compound	system	theory	W–O interatomic distance [Å]	center-to-ligand W-Cl separation [Å]	W–N interatomic distance [Å]	smallest angle between two W–Cl bonds at the same W atom [deg]	∠(Cl–W–Cl)_max [deg]	chlorine–tungsten–nitrogen angle [deg]
gaseous WOCl4(py)⁻	doublet, anion of: tetrachlorooxo(pyridine)tungsten	ωB97X-D3(BJ)	1.676	2.383	2.508	88	160	80